Within TASK, H_i point defect near the interface of a-La$_{2}$O$_{3}$ on a-SiO$_{2}$ (2.8 Å into the amorphous La2O3 from interface 1, bonded to 1 La + 1 O at charge +1, bonded to 4 La at charge -1) (remark: one site in one model; a metastable level in HSE06; the H stays a proton, with its electrons on the stack's own atoms; the same calculation in HSE06 missed its lab check) is found to have a Fermi level above the amorphous La$_{2}$O$_{3}$ VBM at which charge states +1 and 0 have equal formation energy of 3.76 eV.